DFT results

Within detailed balance with unit sticking on r2SCAN+rVV10//rev-vdW-DF2, HCN on Mo/N-terminated β-Mo2N(001) (remark: the same calculation in rev-vdW-DF2 missed its lab check on binding energies) is found to have a log10 of the rate constant for desorption in s⁻¹ at 200 °C of -10.2, a log10 of the rate constant for desorption in s⁻¹ at 300 °C of -5.5 and a log10 of the rate constant for desorption in s⁻¹ at 400 °C of -2.2.
Within r2SCAN+rVV10, polar orthorhombic (Pca21) HfO2 ((111) film at -3% biaxial strain, uniform polarization reversal with oxygen crossing the cation planes, through Pbcm) is found to have an average volume per cation in the transition-state structure of 31.40 Å³ and a calculated bandgap energy (at the transition state) of 5.0 eV.
An In atom (bonded to 5 O at 2.05 to 2.31 Å) in a-InGaZnO4 (cooling rate 3 K/ps) (undefected host, quenched structure no. 1) was studied in r2SCAN with semicore states (remark: such values missed their lab check, which had only other elements; a learned potential made the glass; the sign means little, as η is near 1), where its QCC C_Q for In-115 equals 295 MHz.
Within HSE06 on r2SCAN+rVV10 geometries, wurtzite GaN with Lu on 16.7% of the cation sites ((0001) film at -2% biaxial strain, one quasi-random Ga40Lu8N48 cell) (remark: this method missed its lab check) is found to have a calculated bandgap energy (counting any defect levels) of 3.4 eV.
Within rev-vdW-DF2, an N,N'-dimethylacetamidinate (Me-amd) adlayer on Al/Ni-terminated NiAl(110) (1.64 nm² cell, Me-amd: N,N'-dimethylacetamidinate) (remark: not checked against measurements) is found to have an average formation energy per adsorbate at a coverage of 0.6 nm⁻², relative to gas-phase CH4, NH3 and H2 of 3.16 eV, an average formation energy per adsorbate at a coverage of 1.2 nm⁻², relative to gas-phase CH4, NH3 and H2 of 3.17 eV, an average formation energy per adsorbate at a coverage of 1.8 nm⁻², relative to gas-phase CH4, NH3 and H2 of 3.20 eV, an average formation energy per adsorbate at a coverage of 2.4 nm⁻², relative to gas-phase CH4, NH3 and H2 of 3.20 eV, an average formation energy per adsorbate at a coverage of 3.0 nm⁻², relative to gas-phase CH4, NH3 and H2 of 3.26 eV and an average formation energy per adsorbate at a coverage of 3.7 nm⁻², relative to gas-phase CH4, NH3 and H2 of 3.40 eV.
Within r²SCAN, one hydrogen atom introduced into the amorphous Ti42Si8N50 structure (single cell, lowest-energy site, Ti neighbors at 1.91, 1.94 and 2.16 Å) (remark: a learned potential made the glass) is found to have a Bader charge QB of hydrogen of -0.64 e, an approximate partial volume of H of 0.2 Å³ and a largest displacement of any host atom (here Ti) of 0.07 Å.
the H-transfer step from adsorbed CCH2CH2CH(O)CHC to the W(110) surface, CCH2CH2CH(O)CHC* → CCHCH2CH(O)CHC* + H* was studied in rev-vdW-DF2, where its transition-state C–H bond length for the bond being broken equals 1.60 Å, its magnitude of the imaginary vibrational wavenumber at the saddle point, slab kept rigid equals 937 1/cm, its net adsorbate charge at the transition state from Bader analysis equals -2.75 e and its ZPVE correction to the forward barrier height equals -0.13 eV.
the gas-phase ligand exchange Ru(C2H5)Cp(CO)2 + Al(CH3)3 → Ru(CH3)Cp(CO)2 + Al(C2H5)(CH3)2 was studied in ωB97M-V//ωB97X-D3(BJ), where its Eckart transmission coefficient for the highest-energy transition state at 100 °C equals 1, its Eckart transmission coefficient for the highest-energy transition state at 200 °C equals 1, its Eckart transmission coefficient for the highest-energy transition state at 300 °C equals 1 and its Eckart transmission coefficient for the highest-energy transition state at 400 °C equals 1.